With HSE06 with spin–orbit coupling, we obtain for conduction electrons in CaMgP2O7 (#2) a highest power factor over relaxation time (300 K) of 2.9 ×10¹⁰ W/(m K² s), a highest power factor over relaxation time (600 K) of 8.1 ×10¹⁰ W/(m K² s) and a highest power factor over relaxation time (900 K) of 14 ×10¹⁰ W/(m K² s). Calculations on free holes in Ba2Sr2As2O (#139) with HSE06 with spin–orbit coupling yield a highest power factor over relaxation time (300 K) of 3.3 ×10¹⁰ W/(m K² s), a highest power factor over relaxation time (600 K) of 11 ×10¹⁰ W/(m K² s) and a highest power factor over relaxation time (900 K) of 25 ×10¹⁰ W/(m K² s). Calculations on conduction electrons in antifluorite K2PtCl6 with r²SCAN with spin–orbit coupling yield a highest power factor over relaxation time (300 K) of 9.6 ×10¹⁰ W/(m K² s), a highest power factor over relaxation time (600 K) of 24 ×10¹⁰ W/(m K² s) and a highest power factor over relaxation time (900 K) of 35 ×10¹⁰ W/(m K² s). With HSE06 with spin–orbit coupling, we obtain for conduction electrons in beta-Li3TaO4 a highest power factor over relaxation time (300 K) of 11 ×10¹⁰ W/(m K² s), a highest power factor over relaxation time (600 K) of 19 ×10¹⁰ W/(m K² s) and a highest power factor over relaxation time (900 K) of 21 ×10¹⁰ W/(m K² s). With r²SCAN with spin–orbit coupling, we obtain for free holes in Ruddlesden-Popper Rb3Cd2Cl7 a highest power factor over relaxation time (300 K) of 26 ×10¹⁰ W/(m K² s), a highest power factor over relaxation time (600 K) of 33 ×10¹⁰ W/(m K² s) and a highest power factor over relaxation time (900 K) of 37 ×10¹⁰ W/(m K² s). Calculations on free holes in BaAl2Si2 (#62) with HSE06 with spin–orbit coupling yield a highest power factor over relaxation time (300 K) of 4.3 ×10¹⁰ W/(m K² s), a highest power factor over relaxation time (600 K) of 12 ×10¹⁰ W/(m K² s) and a highest power factor over relaxation time (900 K) of 22 ×10¹⁰ W/(m K² s). With HSE06 with spin–orbit coupling, we obtain for free holes in TlBS2 (#166) a highest power factor over relaxation time (300 K) of 19 ×10¹⁰ W/(m K² s), a highest power factor over relaxation time (600 K) of 27 ×10¹⁰ W/(m K² s) and a highest power factor over relaxation time (900 K) of 31 ×10¹⁰ W/(m K² s). Calculations on electrons in Cu2CdSiS4 (I-42m) with HSE06 with spin–orbit coupling yield a highest power factor over relaxation time (300 K) of 1.9 ×10¹⁰ W/(m K² s), a highest power factor over relaxation time (600 K) of 5.2 ×10¹⁰ W/(m K² s) and a highest power factor over relaxation time (900 K) of 13 ×10¹⁰ W/(m K² s). With HSE06 with spin–orbit coupling, we obtain for free holes in Ba2Y2O5 (#12) a highest power factor over relaxation time (300 K) of 11 ×10¹⁰ W/(m K² s), a highest power factor over relaxation time (600 K) of 23 ×10¹⁰ W/(m K² s) and a highest power factor over relaxation time (900 K) of 28 ×10¹⁰ W/(m K² s). Calculations on free holes in BaCu2Se2 (#139) with r²SCAN with spin–orbit coupling (remark: The undoped crystal's own electrons and holes change the coefficient by 10 μV/K or more up to 10¹⁸ per cm³ at 600 K and up to 10¹⁹ at 900 K, and the second set's often at heavier doping and lower temperature too. Those values, of which some even have their sign reversed, hang on the gap, and on giving electrons and holes the same relaxation time. r2SCAN usually makes a gap too narrow. HSE06 gives these bands a gap of 1.16 eV) yield a highest power factor over relaxation time (300 K) of 17 ×10¹⁰ W/(m K² s), a highest power factor over relaxation time (600 K) of 44 ×10¹⁰ W/(m K² s) and a highest power factor over relaxation time (900 K) of 65 ×10¹⁰ W/(m K² s). Calculations on free holes in Bi2O2S (#164) with HSE06 with spin–orbit coupling yield a highest power factor over relaxation time (300 K) of 23 ×10¹⁰ W/(m K² s), a highest power factor over relaxation time (600 K) of 58 ×10¹⁰ W/(m K² s) and a highest power factor over relaxation time (900 K) of 82 ×10¹⁰ W/(m K² s). With HSE06 with spin–orbit coupling, we obtain for conduction electrons in ScIn(BO3)2 (#148) a highest power factor over relaxation time (with a coefficient of at least 100 microvolt per K, 300 K) of 3.2 ×10¹⁰ W/(m K² s) and a highest power factor over relaxation time (with a coefficient of at least 100 microvolt per K, 600 K) of 12 ×10¹⁰ W/(m K² s).